DFT results

HfC (space group Fm-3m), In migration by the vacancy mechanism, on C's site, paired with a vacancy of C | r²SCAN | local magnetic moment on In in the most stable configuration: 0 μB | defect-induced volume change upon relaxation, lowest-energy state: 18.9 Å³ | minimum In-Hf distance in the ground state: 2.59 Å | minimum In-C distance in the ground state: 3.28 Å